First-principles data

When a free-standing (001) slab of polar orthorhombic (Pca21) HfO2 with 6 cation layers (polar c axis, 2 HF adsorbed on each surface per 26 Å² cell, surfaces labeled by the as-cut polarization) is calculated with r²SCAN+rVV10 (remark: not checked against measurements), the relative energy of the parent bulk polymorph, referenced to bulk monoclinic P21/c is 44.8 meV per cation.
We ran r²SCAN on r²SCAN+rVV10 geometries on a free-standing (101) slab of polar orthorhombic (Pca21) ZrO2 with 8 cation layers (polar axis along c, 5 H2O adsorbed on each surface per 37 Å² cell) (remark: not checked against measurements) and found that its relative energy of the parent bulk polymorph, referenced to bulk monoclinic P21/c is 50.0 meV per cation.
When a free-standing (001) slab of monoclinic (P21/c) Hf0.5Zr0.5O2 with 3 cation layers (layered order with Hf and Zr each on every other plane, no surface passivation) is calculated with one-shot HSE06 on r²SCAN+rVV10 orbitals and geometries (remark: not checked against measurements), the relative energy of the parent bulk polymorph, referenced to bulk monoclinic P21/c is 0.1 meV per cation.